{"compound": "Ba₄CoO₅", "space_group": "Cmcm", "method": "r²SCAN", "formation energy from the elements [eV per atom]": -2.44}
{"compound": "CoF₄", "space_group": "P3", "method": "r2SCAN+U", "remark": "the magnetic order is undecided", "magnetic moment [μB/atom]": 0.20}
{"compound": "La₂Co₂I", "space_group": "P6₃/mmc", "method": "r²SCAN", "remark": "the magnetic order is undecided", "magnetic moment [μB/atom]": 0.51}
{"compound": "NiCuZn₃Sb₃", "space_group": "P3m1", "method": "r²SCAN", "formation energy from the elements [eV per atom]": -0.11}